Simulation summary

Compound, Space group, System, Functional, Remark, Result, experiment
Fe2 Ru1, Fmmm, "(100) surface plane, 5.7 Å thick", PBEsol, doubtful: it includes the strain energy of another functional's geometry, E_surf 3.06 J/m², -
Co1 Fe2 Pd1, P4/mmm, "(110) surface plane, 7.8 Å thick", r²SCAN, doubtful: it includes the strain energy of another functional's geometry, E_surf 2.21 J/m², -
3R-MoS2, R3m, "sheet, 1 layer", HSE06@PBE, -, electron affinity 3.66 eV, MoS2 (P63/mmc): electron affinity = 4 eV
Br1 I1 S2 Sb2, Pmn21, "sheet, 2 layers thick", PBE0@PBE, "doubtful: the step to a band edge, which was taken from another method's bands, may not hold here", electron affinity 3.45 eV, -
Cd2Hg2ZnTe5, R3m, "(11-20) surface, 9.3 Å film", PBE, -, average distance from each atom to its closest neighbor 2.764 Å; slab thickness d between the centres of the outermost atoms 7.674 Å; shortest nearest-neighbor distance 2.635 Å, -
TaNb3, Fm-3m, -, r²SCAN, -, DOS within ~0.4 eV of EF 1.293 states/eV per atom, -
2H-tungsten(IV) sulfide, P63/mmc, "sheet, 5 layers thick", rev-vdW-DF2, -, average distance from each atom to its closest neighbor 2.416 Å; height difference Δz between the highest and lowest atoms 28.01 Å; average spacing between adjacent layers 6.215 Å, -
rutile (titanium(IV) oxide), -, "(100) surface plane, 9.2 Å thick", PW91, -, theoretical Eg (direct) 2.402 eV, "bulk TiO2 (rutile, P42/mnm): smallest direct gap = 3.2 eV"
As1 Bi1 Se2 Te1, R3m, "sheet, 3 layers thick", LDA, doubtful, electron affinity 5.42 eV, -
Al2 As1 P1, R-3m, "(11-20) surface plane, 5.5 Å thick", PBE, -, theoretical bandgap 0.00 eV, -
W3Mo2, Fmmm, "(010) surface, 8.9 Å film", SevenNet-l3i5 (machine-learned potential), -, E_surf 2.98 J/m², -
B20 nickel monosilicide, P213, "(001) surface plane, 4.5 Å thick", PBEsol, -, average distance from each atom to its closest neighbor 2.271 Å; slab thickness d between the centres of the outermost atoms 2.822 Å; shortest nearest-neighbor distance 2.253 Å, -
Hf1 S2 Se2 Sn1, P2/m, "sheet, thickness 1 layer", PBE+D3(BJ), -, average distance from each atom to its closest neighbor 2.602 Å; height difference Δz between the highest and lowest atoms 3.297 Å; lattice parameter a 3.661 Å; lattice parameter b 6.497 Å, -
Ge2 S5 Sc2, P-3m1, "sheet, 2 layers thick", rev-vdW-DF2, -, ionisation energy 6.19 eV, -
TaW5, P2/m, "(100) surface, 5.5 Å film", PET-OMat-S (machine-learned potential), -, E_surf 3.51 J/m², -
VO2 (vanadium(IV) oxide), Pnma, "(010) surface plane, 5.8 Å thick", PBE, -, average distance from each atom to its closest neighbor 1.781 Å; slab thickness d between the centres of the outermost atoms 5.013 Å; shortest nearest-neighbor distance 1.773 Å, -